Calculated properties

PdPtSe$_{2}$S$_{2}$ in P-1, #2 / LDA (remark: doubtful: it includes the strain energy of another functional's geometry) / formation energy referenced to the P21/c phases of PdSeS and PtSeS 1.412 meV per atom